MoGe (P213, no. 198) | BEEF-vdW | theoretical E_gap 0.00 eV
PdTi3 (I4/mmm, no. 139) | TPSS | theoretical E_gap 0.00 eV
AlYO3 (P3m1, no. 156) | LDA | theoretical E_g (direct) 3.002 eV
Al4Co2Mn (R-3m, no. 166) | PBEsol (remark: not the ground state) | bulk elastic modulus 149 GPa
Cu2HgSnSTe3 (Cm) | HSEsol | mean atomic volume 27.0 Å³/atom
Ag2FeVS4 (Amm2) | HSE06 (remark: not the ground state) | largest local magnetic moment (spin contribution) 3.549 μ_B
NaSbS3 (Cmc21, no. 36) | rVV10 | mass density 3.357 g cm⁻³ | mean nearest-neighbor separation 2.560 Å | lattice constant a 3.675 Å | lattice constant b 16.89 Å | unit-cell edge length c 7.680 Å | average of the 5 shortest interatomic distances from the Na site 2.892 Å
Mg2AgGaTe4 (I-42m) | PET-OMAD-S (machine-learned potential) | polycrystalline shear modulus in the Voigt-Reuss-Hill approximation 14.58 GPa | E_Hill 38.86 GPa | C11 52.12 GPa | C12 32.76 GPa | C13 32.11 GPa | C33 51.20 GPa
Ga3AlBP5 (R3m), -2.25% uniaxial strain along [11-20], other dimensions held | r²SCANh | theoretical E_g (direct) 1.559 eV | E_strained − E_unstrained 5.490 meV/atom | uniaxial stress (+ tensile, − compressive) -4.300 GPa
ordered VMo0.25W0.75 (Fmmm, no. 69) | HSE06 | bulk elastic modulus 261 GPa
Zn3CaO4 (Pm-3m, no. 221) | PBEsol | average electron effective mass 0.16 m0
In5AsSb4 (I-4m2) | r2SCAN | ΔE_f -0.26 eV per atom
GaAl2P3 (Imm2) | r2SCAN | lattice constant a 3.866 Å | lattice constant b 11.60 Å | unit-cell edge length c 5.464 Å | mass density 2.936 g cm⁻³ | mean nearest-neighbor separation 2.366 Å
Mg3BaTe4 (P63/mmc, no. 194) | SevenNet-0 (machine-learned potential) (remark: without LO-TO splitting) | highest phonon wavenumber at q = 0 (without LO–TO splitting) 232 1/cm
WZr2N3 (Immm, no. 71) | r2SCAN | mean atomic volume 11.3 Å³/atom
Au5Cr (P2/m, no. 10) | r2SCAN (remark: not the ground state; without LO-TO splitting) | highest phonon wavenumber at q = 0 (without LO–TO splitting) 180 1/cm
HgAsAlSeTe3 (P1) | PBEsol (remark: doubtful) | mean high-frequency relative permittivity 13.88 | long-wavelength refractive index n_∞ averaged over polarisation directions 3.726
Ga5PtSc3 (P-62m, no. 189) | HSE06 | DOS within ~0.2 eV of E_F 0.184 states/eV per atom
CrRb2Br4 (I4/mmm, no. 139) | vdW-DF-cx | magnetization M 0.57 μ_B/atom
wurtzite MgTe (P63mc, no. 186), strained +1.5% in shear between [11-20] and [0001] | r2SCAN | mean nearest-neighbor separation 2.795 Å | smallest first-neighbour distance of tellurium 2.795 Å | maximum first-shell bond length around tellurium 2.803 Å
GaInCu2Te4 (I-42m, no. 121) | r2SCAN | lattice constant a 6.141 Å | unit-cell edge length c 12.21 Å | mass density 5.928 g cm⁻³ | mean nearest-neighbor separation 2.618 Å | smallest first-neighbour distance of tellurium 2.577 Å | maximum first-shell bond length around tellurium 2.824 Å
In2SiBi2 (C2/m, no. 12) | PBEsol | average of the 9 shortest interatomic distances from the Si site 3.108 Å
Ni5Ta (P-62m, no. 189), -4.5% strain along [0001], no Poisson relaxation | EAM (force field) | E_strained − E_unstrained 21.03 meV/atom | uniaxial stress (+ tensile, − compressive) -12.82 GPa
InGaTe (P3m1), +2% uniaxial strain along [0001], other dimensions held | PET-OMAD-S (machine-learned potential) (remark: without LO-TO splitting) | highest phonon wavenumber at q = 0 (without LO–TO splitting) 132 1/cm